Calculated properties

α-cristobalite SiO2(101) with mixed OSiMe3/OH termination (2.4 and 2.4 nm⁻², respectively), etch step (*O)Si(CH3)3 + HCl(g) → *OH + SiCl(CH3)3(g) (HCl breaking the last Si-O back bond), 1.63 nm² cell / RPBE//r2SCAN+rVV10 (remark: r2SCAN+rVV10 missed its lab check on barriers) / intrinsic barrier from the adsorbed state: 1.84 eV / energy of the TS referenced to the separated reactants: 1.86 eV / reverse barrier height referenced to the adsorbed products: 2.76 eV
H-covered Si(110), reaction Ga(CH3)3(g) + H* → Ga(CH3)2* + CH4(g) (exchange with a surface group; the two bonds swap partners) at a surface Si atom, 1.25 nm² cell / HSE06-D3(BJ)//r2SCAN+rVV10 with a ωB97M-V cluster correction (remark: not checked against measurements) / barrier height ΔE‡ referenced to the adsorbed reactant state: 1.58 eV / E(TS) − E(separated reactants): 1.12 eV / reverse activation barrier Ea,r with respect to the adsorbed products: 2.07 eV / overall barrier Eb (biggest climb from any state to a downstream state, up to and including desorption): 1.58 eV